First-principles data

formula; symmetry; case; theory; result
aluminum nitride; -; H-N pair (H_i–N_i), charge +1, spin 1/2, about C1 symmetry, nucleus: Al with 4 N at 1.85 to 1.87 Å, 1.85 Å from the atom with the most spin; r²SCAN on HSE06 geometries; "aluminum-27 nuclear quadrupole coupling eQV_zz/h 6.63 MHz; Voronoi spin population of the atom -0.003 electrons"
alpha-Al2O3; R-3c; C on O's site, charge 0, spin 1, about C2 symmetry, nucleus: Al with 5 O at 1.86 to 1.99 Å and 1 C at 1.94 Å, 1.94 Å from the atom with the most spin, mean of 2 alike; PBEsol on HSE06 geometries; "aluminum-27 nuclear quadrupole coupling eQV_zz/h -10.5 MHz; Voronoi spin population of the atom 0.032 electrons"
InGaZnO4; P2/m; Al on Ga's site next to Zn on Ga's site, Ga and Zn ordered in rows, charge 0, spin 1/2, about Cs symmetry, nucleus: Al with 5 O at 1.81 to 1.93 Å, part of the defect, 1.84 Å from the atom with the most spin; HSE06; "aluminum-27 nuclear quadrupole coupling eQV_zz/h 5.27 MHz; EFG asymmetry parameter η 0.45; Voronoi spin population of the atom -0.011 electrons; net s-electron spin within the atom's projector augmented-wave sphere -0.003 electrons; integrated p spin density inside the atomic PAW sphere -0.006 electrons; d-orbital spin population in the atom's PAW sphere -0.003 electrons"